DFT results

alpha-SnS in Pnma by r²SCAN+rVV10 => ρ_calc 5.08 g/cm^3, decomposition energy ΔEd (compound minus competing phases) -91 meV per atom, crystal binding energy relative to isolated atoms 3.77 eV/atom; vs measured: density = 5.08 g/cm³ (288 to 298 K), cohesive energy = 682 kJ/mol, or 3.53 eV per atom (heats of formation)
Rb2Bi4Se7 in P21/m by r²SCAN+rVV10 => ρ_calc 6.26 g/cm^3, decomposition energy ΔEd (compound minus competing phases) 3 meV per atom, crystal binding energy relative to isolated atoms 3.11 eV/atom